Computed values

monolayer ZrS3 on ZrSiTe | r²SCAN+rVV10 | unrelaxed work of separation: 0.289 J/m² | spacing: 3.42 Å | work function of the contact: 4.91 eV | change of vacuum level on adding the sheet: -0.0130 eV
InZnMgBiO6 (No. 146) | DFT-r2SCAN | density: 7.12 g/cm³ | energy above competing phases: 34 meV/atom | cohesive energy: 4.18 eV/atom
a-Al0.8Hf0.2O1.6/4H-SiC heterojunction | dielectric-dependent PBE0 (remark: a learned potential made the glass) | calculated insulator gap: 7.08 eV
Cd6OS5 (No. 115) | r²SCAN+rVV10 | shear modulus: 15 GPa | Young's modulus: 43 GPa
junction between In0.5Ga0.5As0.5625P0.4375 and In0.5Al0.25Ga0.25P, (001) orientation, at the in-plane lattice constant of GaAs | HSE06 + spin-orbit coupling | hole barrier from the first layer into the second: 0.519 eV | calculated first layer's gap: 1.26 eV
F-43m InP(100) deposited on P4/nmm BaHfN2(001) | r²SCAN+rVV10 | work of separation: 1.61 J/m² | shortest distance across: 1.73 Å | interface dipole: 4.28 eV
PtTa on amorphous HfO2 | DFT-r2SCAN (remark: a learned potential made the glass; this method failed a lab check: effective work function on HfO₂) | effective work function: 4.03 eV
Ti2TaGeC2 (P63/mmc) | DFT-r2SCAN | density: 8.21 g/cm³ | cohesive energy: 6.96 eV/atom | states at Fermi level: 0.349 per eV per atom